Simulation summary

RPBE predicts that Zn diffusion along the coincidence interface of Cu(111) with Ti(0001) (4:3 surface cells in registry, relative rotation 30°, titanium strained by -0.6% and -0.6%) (remark: the same calculation in r2SCAN missed its lab check; an idealized interface) has an energy difference between substitutional Zn and the most stable state of Zn there of 0.00 eV, an energy difference between the substitutional Zn–vacancy pair on Cu sites and the most stable state of Zn there of 0.68 eV and a relative energy of the Zn interstitial or interstitialcy, referenced to the most stable Zn state there of 0.87 eV.

r²SCAN predicts that bulk diffusion of Zn in Mo (remark: this method missed its lab check) has an energy difference between substitutional Zn and the most stable state of Zn there of 0.00 eV and an energy difference between the substitutional Zn–vacancy pair on Mo sites and the most stable state of Zn there of 2.88 eV.

r²SCAN gives zinc diffusion along the Σ11 (113)[1-10] symmetric tilt grain boundary in face-centered cubic copper (remark: this method missed its lab check) an energy difference between substitutional Zn and the most stable state of Zn there of 0.00 eV, an energy difference between the substitutional Zn–vacancy pair on Cu sites and the most stable state of Zn there of 0.91 eV and a relative energy of the Zn interstitial or interstitialcy, referenced to the most stable Zn state there of 2.02 eV.